Calculated properties

HSE06 run on RaPbCl2F2 [P4mm] finished: formation energy per atom = -2.6 eV/atom
HSE06 without dispersion (on r2SCAN+D4's structures) run on Te2SeO7 [Pmn21], scheme: MBD, parts: layers finished: exfoliation energy E_exf at the HSE06 level with no vdW term = 19.6 meV/Å²